Simulation summary

According to r2SCAN, W on Hf's site next to a vacancy of O in monoclinic HfO2 (space group P21/c) (on the O site with 4 Hf neighbours at a mean 2.20 Å, net spin 2 μB at charge +2 and 1 μB at charge +1, in a metastable form at charge +2) (remark: such energies were too low in their lab check) has a vertical emission energy for recombination of a conduction band electron with the defect in charge state +2 of 1.28 eV and an E_abs for electron photoemission to the conduction band from q = +1 (vertical) of 3.28 eV.

According to DD-r2SCAN, N on O's site in alpha-Al2O3 (space group R-3c) (net spin 1 μB at charge +4 and 0 μB at charge +3) (remark: it has rearranged away from the named sites; the same atoms are lower as another defect; an unsure charge correction; such values missed their lab check) has a vertical emission energy for recombination of a conduction band electron with the defect in charge state +4 of 6.86 eV and a vertical photoionisation energy for hole release from charge state +4 of 3.29 eV.

At the HISS level, ruthenium in an interstitial position in 4H-CSi (total magnetic moment 1 μB for q = +1 and 0 μB for q = 0, metastable configuration at q = +1) (remark: one charge is never the lowest (negative U); such values missed their lab check) shows a vertical emission energy for recombination of a conduction band electron with the defect in charge state +1 of 1.29 eV, an E_abs for electron photoemission to the conduction band from q = 0 (vertical) of 2.27 eV, a vertical transition energy for radiative hole capture, initial charge state 0 of 1.41 eV and a vertical photoionisation energy for hole release from charge state +1 of 2.39 eV.